Calculated properties

1. defect chalcopyrite CdGa2S4 (space group I-4): r2SCAN band centre from the valence band top (filled shells, S 3p) -1.95 eV
2. Rb2CaPaS4 (space group #10): r²SCAN+rVV10 band centre from the valence band top (filled shells, S 3p) -3.23 eV
3. Na2Cr2SbS6 (space group #12): r2SCAN band centre from the valence band top (filled shells, S 3p) -3.34 eV
4. La3CoGaS7 (space group P63): r2SCAN band centre from the valence band top (filled shells, Ga 4s) -7.80 eV, electrons per atom (filled shells, Ga 4p) 1.7, electrons per atom (filled shells, S 3p) 4.7, band centre from the valence band top (filled shells, S 3p) -2.31 eV
5. Cs4InBr6 (space group P4/mnc): r²SCAN+rVV10 band centre from the valence band top (filled shells, Br 4p) -3.03 eV
6. CsPbVS4 (space group #11): r²SCAN+rVV10 band centre from the valence band top (filled shells, V 3d) -2.15 eV, electrons per atom (filled shells, S 3p) 4.6, band centre from the valence band top (filled shells, S 3p) -1.69 eV
7. CuInV4S8 (space group I-4m2): r2SCAN band centre from the valence band top (filled shells, V 3d) -1.92 eV, electrons per atom (filled shells, S 3p) 4.7, band centre from the valence band top (filled shells, S 3p) -3.57 eV
8. Ce3PdS6 (space group #36): r2SCAN band centre from the valence band top (filled shells, S 3p) -2.96 eV
9. RbPbVS4 (space group #11): r²SCAN+rVV10 band centre from the valence band top (filled shells, V 3d) -2.20 eV, electrons per atom (filled shells, S 3p) 4.6, band centre from the valence band top (filled shells, S 3p) -1.74 eV
10. CsNaNpI6 (space group #163): r²SCAN+U band centre from the valence band top (filled shells, I 5p) -0.88 eV
11. Cs2MnNbSe4 (space group #70): r²SCAN+rVV10 band centre from the valence band top (filled shells, Se 4p) -3.19 eV
12. Na3PuV2Se6 (space group C2/m): r2SCAN band centre from the valence band top (filled shells, Se 4p) -2.76 eV
13. Cs2GeS3 (space group #12): r²SCAN+rVV10 band centre from the valence band top (filled shells, S 3p) -1.37 eV
14. KSnBr3 (space group Cmcm): r²SCAN+rVV10 band centre from the valence band top (filled shells, Br 4p) -2.56 eV
15. FrCuNpSe3 (space group Cmcm): r²SCAN+rVV10 band centre from the valence band top (filled shells, Se 4p) -2.30 eV
16. C20H32Cl9In3P4 (space group P1): r²SCAN+rVV10 band centre from the valence band top (filled shells, H 1s) -4.93 eV, electrons per atom (filled shells, Cl 3p) 5.5, band centre from the valence band top (filled shells, Cl 3p) -1.89 eV
17. MgSb2Te4 (space group #12): r²SCAN+rVV10 band centre from the valence band top (filled shells, Te 5p) -2.54 eV
18. RbMnSeCl6 (space group #1): r²SCAN+U+rVV10 band centre from the valence band top (filled shells, Cl 3p) -2.83 eV
19. Ce3BeCrS7 (space group #173): r2SCAN band centre from the valence band top (filled shells, S 3p) -3.33 eV
20. Tl3Pb2UTe6 (space group #12): r²SCAN+rVV10 band centre from the valence band top (filled shells, Te 5p) -1.76 eV
21. Ag3Ge5P6 (space group #217): r2SCAN band centre from the valence band top (filled shells, P 3p) -3.89 eV
22. Cs2CeCl8 (space group #12): r²SCAN+rVV10 band centre from the valence band top (filled shells, Cl 3p) -1.25 eV
23. C4H12Cl4FeP (space group #186): r²SCAN+rVV10 band centre from the valence band top (filled shells, H 1s) -4.98 eV, electrons per atom (filled shells, Cl 3p) 5.6, band centre from the valence band top (filled shells, Cl 3p) -1.41 eV
24. RbAg2TaCl8 (space group #2): r²SCAN+rVV10 band centre from the valence band top (filled shells, Cl 3p) -3.25 eV